Computed values

| Compound | Symmetry | Functional | Remark | Mixing enthalpy with respect to R3 Ga₄Al₂PAs₅ and R3 Ga₄Al₂PSb₅ [meV per atom] |
|---|---|---|---|---|
| Ga4Al2PSb4As | P1 | PBEsol+D3(BJ) | doubtful: it includes the strain energy of another functional's geometry | 0.398 |